Within diffusion Monte Carlo on cohesion (with LDA's fixed nodes, against r2SCAN), orthorhombic BeSiN2 in Pna21 is found to have a correction by diffusion Monte Carlo to the cohesive energy of -0.05 eV per atom.
Within diffusion Monte Carlo on cohesion (with LDA's fixed nodes, against r2SCAN+rVV10), IBr (iodine monobromide) in Cmcm, orthorhombic is found to have a correction by diffusion Monte Carlo to the cohesive energy of -0.19 eV per atom.
Within diffusion Monte Carlo on cohesion (with LDA's fixed nodes, against r2SCAN+rVV10), As1 I1 Se1 in P3m1, trigonal is found to have a correction by diffusion Monte Carlo to the cohesive energy of -0.35 eV per atom.
Within diffusion Monte Carlo on cohesion (with LDA's fixed nodes, against r2SCAN), Be6As3P in P42/nmc is found to have a correction by diffusion Monte Carlo to the cohesive energy of -0.28 eV per atom.
Within diffusion Monte Carlo on cohesion (with LDA's fixed nodes, against r2SCAN+rVV10), C3 Y4 in I4̄3d, cubic is found to have a correction by diffusion Monte Carlo to the cohesive energy of -0.04 eV per atom.
B7 Be1 in Ima2, orthorhombic was studied in diffusion Monte Carlo on cohesion (with LDA's fixed nodes, against r2SCAN+rVV10), where its correction by diffusion Monte Carlo to the cohesive energy equals -0.34 eV per atom.
Within diffusion Monte Carlo on cohesion (with LDA's fixed nodes, against r2SCAN), perovskite lanthanum yttrium oxide is found to have a correction by diffusion Monte Carlo to the cohesive energy of 0.10 eV per atom.
Within diffusion Monte Carlo on cohesion (with LDA's fixed nodes, against r2SCAN), Cs₂SiF₆ (cesium fluorosilicate) in Fm3̄m, cubic is found to have a correction by diffusion Monte Carlo to the cohesive energy of 0.03 eV per atom.
Within diffusion Monte Carlo on cohesion (with LDA's fixed nodes, against r2SCAN+rVV10), Ba2ZrS4 in I4/mmm is found to have a correction by diffusion Monte Carlo to the cohesive energy of -0.24 eV per atom.
inverse perovskite lithium barium fluoride was studied in diffusion Monte Carlo on cohesion (with LDA's fixed nodes, against r2SCAN+rVV10), where its correction by diffusion Monte Carlo to the cohesive energy equals -0.11 eV per atom.